CGaHf$_{2}$ (space group R3m, No. 160) by PET-OMAD-S (machine-learned potential) (remark: without LO-TO splitting) -> highest Γ-point phonon frequency 599 cm^-1
AgBSe$_{2}$ (space group Cc, No. 9) by LDA (remark: doubtful: it includes the strain energy of another functional's geometry) -> E$_{form}$ 0.06 eV per atom